Computed values

We ran learned potential, on a structure that it relaxed and DFT didn't on the (10-10) surface of Rh6InGe4 [P-6m2] and found that its adsorption energy of N by a learned potential, which relaxed the structure is 1.16 eV, its adsorption energy of O by a learned potential, which relaxed the structure is 1.03 eV and its adsorption energy of N less that of O by a learned potential, which relaxed the structure is 0.14 eV.
When La2 Pb1 Pd2(201) [P4/mbm, #127] is calculated with learned potential, on a structure that it relaxed and DFT didn't, the adsorption energy of N by a learned potential, which relaxed the structure is -0.25 eV.
We ran learned potential, on a structure that it relaxed and DFT didn't on B1 Ir2 Ru2(0001) [P6_3/mmc, #194] and found that its adsorption energy of N by a learned potential, which relaxed the structure is 0.30 eV, its adsorption energy of O by a learned potential, which relaxed the structure is 1.00 eV and its adsorption energy of N less that of O by a learned potential, which relaxed the structure is -0.71 eV.
We ran learned potential, on a structure that it relaxed and DFT didn't on the (0001) surface of Ru5Ir3B4 [P-6m2] and found that its adsorption energy of N by a learned potential, which relaxed the structure is -0.12 eV, its adsorption energy of O by a learned potential, which relaxed the structure is 0.67 eV and its adsorption energy of N less that of O by a learned potential, which relaxed the structure is -0.79 eV.
When B2 TiOs(110) [Pm-3m, #221] is calculated with PET-MAD, on a structure that it relaxed and DFT didn't, the adsorption energy of N by a learned potential, which relaxed the structure is -1.45 eV.
We ran learned potential, on a structure that it relaxed and DFT didn't on C3 Mo2 Tc1(11-20) [P-62m, #189] and found that its adsorption energy of N by a learned potential, which relaxed the structure is -0.89 eV.
We ran learned potential, on a structure that it relaxed and DFT didn't on the (001) surface of DyCo2B2 [I4/mmm] and found that its adsorption energy of N by a learned potential, which relaxed the structure is -1.49 eV.
When Ir2 Sc1 Si2(001) [I4/mmm, #139] is calculated with PET-MAD, on a structure that it relaxed and DFT didn't, the adsorption energy of N by a learned potential, which relaxed the structure is -0.61 eV.
We ran learned potential, on a structure that it relaxed and DFT didn't on the (20-21) surface of LaRh6Ge4 [P-6m2] and found that its adsorption energy of N by a learned potential, which relaxed the structure is -0.10 eV, its adsorption energy of O by a learned potential, which relaxed the structure is -0.37 eV and its adsorption energy of N less that of O by a learned potential, which relaxed the structure is 0.27 eV.
We ran learned potential, on a structure that it relaxed and DFT didn't on Bi1 La1 Li1(10-10) [P6_3/mmc, #194] and found that its adsorption energy of N by a learned potential, which relaxed the structure is -2.72 eV.
When Hf1 Li1 Mg1 Pd1(001) [P4/nmm, #129] is calculated with learned potential, on a structure that it relaxed and DFT didn't, the adsorption energy of N by a learned potential, which relaxed the structure is -1.05 eV.
When the (001) surface of WIr2 [Cm] is calculated with learned potential, on a structure that it relaxed and DFT didn't, the adsorption energy of N by a learned potential, which relaxed the structure is -0.27 eV, the adsorption energy of O by a learned potential, which relaxed the structure is -0.14 eV and the adsorption energy of N less that of O by a learned potential, which relaxed the structure is -0.13 eV.
When the (210) surface of ZrNiP [Pnma] is calculated with PET-MAD, on a structure that it relaxed and DFT didn't, the adsorption energy of N by a learned potential, which relaxed the structure is -0.88 eV.
When Ga2 Ir1 Rh1(110) [Fm-3m, #225] is calculated with PET-MAD, on a structure that it relaxed and DFT didn't, the adsorption energy of N by a learned potential, which relaxed the structure is 0.69 eV, the adsorption energy of O by a learned potential, which relaxed the structure is 0.49 eV and the adsorption energy of N less that of O by a learned potential, which relaxed the structure is 0.20 eV.
We ran learned potential, on a structure that it relaxed and DFT didn't on La2 Pd1 Ru1(111) [Amm2, #38] and found that its adsorption energy of N by a learned potential, which relaxed the structure is -1.25 eV.
We ran learned potential, on a structure that it relaxed and DFT didn't on Re1 Si1 Zr1(11-21) [P-62m, #189] and found that its adsorption energy of N by a learned potential, which relaxed the structure is -1.91 eV.
We ran PET-MAD, on a structure that it relaxed and DFT didn't on B1 C2 Tm2(110) [I4/mmm, #139] and found that its adsorption energy of N by a learned potential, which relaxed the structure is 0.04 eV.
When Er1 Ru2 Y1(110) [Fm-3m, #225] is calculated with PET-MAD, on a structure that it relaxed and DFT didn't, the adsorption energy of N by a learned potential, which relaxed the structure is -2.02 eV.
We ran learned potential, on a structure that it relaxed and DFT didn't on Ga1 Ir3(111) [Pm-3m, #221] and found that its adsorption energy of N by a learned potential, which relaxed the structure is -0.66 eV, its adsorption energy of O by a learned potential, which relaxed the structure is 0.44 eV and its adsorption energy of N less that of O by a learned potential, which relaxed the structure is -1.10 eV.
We ran PET-MAD, on a structure that it relaxed and DFT didn't on B2 N4 Tm3(110) [Immm, #71] and found that its adsorption energy of N by a learned potential, which relaxed the structure is -3.07 eV.